a-Zr0.5Si0.31Ti0.19
functional: r2SCAN meta-GGA
remark: a learned potential made the glass
harmonic heat capacity (500 K): 0.381 J/(g K)
harmonic heat capacity (600 K): 0.384 J/(g K)